DFT results

r2SCAN gives Mg5CdS5Se [P3m1] a ρ of 2.761 g/cc, a mean nearest-neighbor separation of 2.467 Å, a unit-cell edge length a of 4.066 Å, a cell length c of 19.87 Å and an average distance from the Mg site to its 4 nearest neighbors of 2.481 Å.
r2SCAN gives CaTlN [P4/nmm] a ρ of 7.400 g/cc, a mean nearest-neighbor separation of 2.227 Å, a unit-cell edge length a of 3.692 Å, a cell length c of 8.512 Å and an average distance from the Tl site to the atoms in its nearest-neighbour shell of 2.164 Å.
PBEsol predicts that SnNa2GeBr6 [R3] has a ρ of 3.879 g/cc, a mean nearest-neighbor separation of 2.822 Å, a unit-cell edge length a of 7.357 Å, a cell length c of 19.64 Å and an average distance from the Na site to its 6 nearest neighbors of 2.977 Å.
r2SCAN gives BaInPdCd intermetallic [R3m] a ρ of 6.796 g/cc, a mean nearest-neighbor separation of 2.913 Å, a unit-cell edge length a of 4.795 Å, a cell length c of 17.34 Å and an average distance from the In site to its 6 nearest neighbors of 2.874 Å.
r2SCAN gives TiTaNb4N6 [P-6m2] a ρ of 9.058 g/cc, a mean nearest-neighbor separation of 2.187 Å, a unit-cell edge length a of 2.961 Å, a cell length c of 16.53 Å and an average distance from the Ti site to its 6 nearest neighbors of 2.156 Å.
r2SCAN gives lanthanum platinum boride (LaPt3B) [Pm-3m] a ρ of 14.26 g/cc, a mean nearest-neighbor separation of 2.386 Å, a unit-cell edge length a of 4.407 Å and an average distance from the Pt site to its 2 nearest neighbors of 2.204 Å.
r2SCAN predicts that In2Ga4PSb5 [P3m1] has a ρ of 5.396 g/cc, a mean nearest-neighbor separation of 2.628 Å, a unit-cell edge length a of 4.362 Å, a cell length c of 21.45 Å and an average distance from the In site to its 4 nearest neighbors of 2.770 Å.
r²SCAN+rVV10 predicts that CaPbTeBr2 [P2/m] has a ρ of 5.271 g/cc, a mean nearest-neighbor separation of 2.977 Å, a unit-cell edge length a of 7.759 Å, a lattice constant b of 4.430 Å, a cell length c of 10.16 Å and a ∠(a, c) of the conventional cell of 105.2 degrees.
r2SCAN predicts that silver indium ditelluride [I-42d] has a ρ of 5.819 g/cc, a mean nearest-neighbor separation of 2.803 Å, a unit-cell edge length a of 6.519 Å, a cell length c of 12.84 Å and an average distance from the Ag site to its 4 nearest neighbors of 2.797 Å. Measurements on it find a density of 6.12 g/cm³ (chalcopyrite, X-ray) and a = 6.42, c = 12.59 Å (chalcopyrite, 298 K).
r2SCAN predicts that NbPt2 intermetallic [I4/mmm] has a ρ of 16.46 g/cc, a mean nearest-neighbor separation of 2.750 Å, a unit-cell edge length a of 3.399 Å, a cell length c of 8.438 Å and an average distance from the Nb site to its 10 nearest neighbors of 2.783 Å.
PBEsol gives FeP [I41md] a ρ of 6.282 g/cc, a mean nearest-neighbor separation of 2.268 Å, a unit-cell edge length a of 2.908 Å, a cell length c of 10.86 Å and an average distance from the Fe site to its 6 nearest neighbors of 2.272 Å. When FeP (orthorhombic, Pnma) is measured, the density is 6.07 g/cm³.
r2SCAN predicts that LuGaAl2S6 [R3m] has a ρ of 3.776 g/cc, a mean nearest-neighbor separation of 2.331 Å, a unit-cell edge length a of 3.687 Å, a cell length c of 55.03 Å and an average distance from the S site to the atoms in its nearest-neighbour shell of 2.545 Å.
r2SCAN predicts that LaLiAuAg intermetallic [R3m] has a ρ of 8.300 g/cc, a mean nearest-neighbor separation of 2.774 Å, a unit-cell edge length a of 4.550 Å, a cell length c of 15.09 Å and an average distance from the Li site to its 10 nearest neighbors of 2.945 Å.
HSE06 predicts that Mg5Se3Te2 [Imm2] has a ρ of 3.501 g/cc, a mean nearest-neighbor separation of 2.620 Å, a unit-cell edge length a of 4.352 Å, a lattice constant b of 21.88 Å, a cell length c of 6.112 Å and an average distance from the Mg site to its 4 nearest neighbors of 2.668 Å.
r2SCAN gives Ga4N2PAs [I-42m] a ρ of 5.379 g/cc, a mean nearest-neighbor separation of 2.121 Å, a unit-cell edge length a of 5.044 Å, a cell length c of 10.02 Å and an average distance from the Ga site to its 4 nearest neighbors of 2.188 Å.
r2SCAN gives rock-salt zirconium(III) nitride [Fm-3m] (-0.8% (110) biaxial strain) a ρ of 7.318 g/cc, a mean nearest-neighbor separation of 2.275 Å, a smallest first-neighbour distance of nitrogen of 2.275 Å, a distance from nitrogen to the furthest atom in its first coordination sphere of 2.291 Å and an out-of-plane strain normal to (110) of 0.615 %. Experiment gives unstrained ZrN (NaCl type, Fm-3m) a density of 7.349 g/cm³ (X-ray density).
r²SCAN+D3(BJ) predicts that GeSSe [Pmn21] has a ρ of 4.766 g/cc, a mean nearest-neighbor separation of 2.441 Å, a unit-cell edge length a of 3.508 Å, a lattice constant b of 6.052 Å, a cell length c of 12.06 Å and an average distance from the Ge site to its 6 nearest neighbors of 2.479 Å. In the lab, GeSSe (β) shows a density of 3.6 g/cm³ (phase obtained by shock compression).
r2SCAN predicts that Mg4ZnCd3Hg4 intermetallic [P-43m] has a ρ of 7.670 g/cc, a mean nearest-neighbor separation of 2.759 Å, a unit-cell edge length a of 6.557 Å and an average distance from the Hg site to its 10 nearest neighbors of 3.104 Å.
PBEsol predicts that zinc indium tin selenide (Zn3InSnSe2) [R-3m] has a ρ of 7.012 g/cc, a mean nearest-neighbor separation of 2.697 Å, a unit-cell edge length a of 5.736 Å, a cell length c of 14.65 Å and an average distance from the Zn site to its 2 nearest neighbors of 2.613 Å.
r2SCAN predicts that InZr4O2S [P-6m2] has a ρ of 7.071 g/cc, a mean nearest-neighbor separation of 2.470 Å, a unit-cell edge length a of 3.204 Å, a cell length c of 14.36 Å and an average distance from the O site to its 6 nearest neighbors of 2.345 Å.
r2SCAN predicts that MgZnGeO4 [Imma] has a ρ of 5.229 g/cc, a mean nearest-neighbor separation of 1.919 Å, a unit-cell edge length a of 5.868 Å, a lattice constant b of 5.879 Å, a cell length c of 8.334 Å and an average distance from the Ge site to its 6 nearest neighbors of 1.924 Å.
r2SCAN gives magnesium tin selenide (MgSnSe2) [P3m1] a ρ of 4.452 g/cc, a mean nearest-neighbor separation of 2.647 Å, a unit-cell edge length a of 4.197 Å, a cell length c of 7.357 Å and an average distance from the Se site to the atoms in its nearest-neighbour shell of 2.689 Å.
r2SCAN gives Mg4LaY intermetallic [F-43m] (-3% (110) biaxial strain) a ρ of 3.447 g/cc, a mean nearest-neighbor separation of 3.156 Å, a smallest first-neighbour distance of magnesium of 2.971 Å, a distance from magnesium to the furthest atom in its first coordination sphere of 3.134 Å and an out-of-plane strain normal to (110) of 2.130 %.
r2SCAN predicts that LiTlInNbTe4 [I222] has a ρ of 5.842 g/cc, a mean nearest-neighbor separation of 2.880 Å, a unit-cell edge length a of 7.110 Å, a lattice constant b of 8.528 Å, a cell length c of 8.715 Å and an average distance from the Li site to its 14 nearest neighbors of 3.794 Å.
r2SCAN predicts that Rh2CuAl intermetallic [Fm-3m] has a ρ of 9.495 g/cc, a mean nearest-neighbor separation of 2.563 Å, a unit-cell edge length a of 5.918 Å and an average distance from the Rh site to its 12 nearest neighbors of 2.695 Å.
PBEsol gives BaMg6In2 [P4/mmm] a ρ of 3.612 g/cc, a mean nearest-neighbor separation of 3.048 Å and an average distance from the Ba site to its 16 nearest neighbors of 3.790 Å.
r2SCAN predicts that AlGa4N4Sb [Imm2] has a ρ of 5.943 g/cc, a mean nearest-neighbor separation of 2.025 Å, a unit-cell edge length a of 3.172 Å, a lattice constant b of 17.70 Å, a cell length c of 4.813 Å and a mean separation ⟨d⟩ between nitrogen and its 4 closest neighbors of 1.976 Å.
r2SCAN gives lithium scandium gallium sulfide (Li2ScGaS4) [I-4] a ρ of 2.477 g/cc, a mean nearest-neighbor separation of 2.349 Å, a unit-cell edge length a of 5.629 Å, a cell length c of 10.87 Å and an average distance from the S site to its 4 nearest neighbors of 2.412 Å.
r²SCAN+D3(BJ) predicts that VHf2Se4Te2 [P3m1] has a ρ of 7.043 g/cc, a mean nearest-neighbor separation of 2.659 Å, a unit-cell edge length a of 3.737 Å, a cell length c of 19.09 Å and an average distance from the V site to its 6 nearest neighbors of 2.646 Å.
r2SCAN gives VPd2Cu intermetallic [P4/mmm] a ρ of 10.01 g/cc, a mean nearest-neighbor separation of 2.653 Å, a unit-cell edge length a of 2.731 Å, a cell length c of 7.280 Å and an average distance from the Cu site to its 12 nearest neighbors of 2.679 Å.
r2SCAN gives W2N [P63/mmc] a ρ of 17.44 g/cc, a mean nearest-neighbor separation of 2.179 Å, a unit-cell edge length a of 2.851 Å, a cell length c of 10.32 Å and an average distance from the W site to its 3 nearest neighbors of 2.179 Å. In experiments on W2N (cubic, Fm-3m), the density is 17.7 g/cm³.
r2SCAN gives CaRuZn2 intermetallic [P4/mmm] a ρ of 6.553 g/cc, a mean nearest-neighbor separation of 2.632 Å, a unit-cell edge length a of 3.322 Å, a cell length c of 6.242 Å and an average distance from the Zn site to its 5 nearest neighbors of 2.601 Å.